1. AuGaTe2 (I-42d, no. 122): HSE06 with spin-orbit coupling Rashba coefficient of the conduction edge in HSE06 1.69 eV Å, share of the conduction edge's spins on one axis in HSE06 50 %, overall share of the conduction edge's spins on one axis in HSE06 50 %, valley splitting of the valence edge in HSE06 0.000 meV, excess of the least direct gap over the band gap with spin-orbit coupling in HSE06 0.00 eV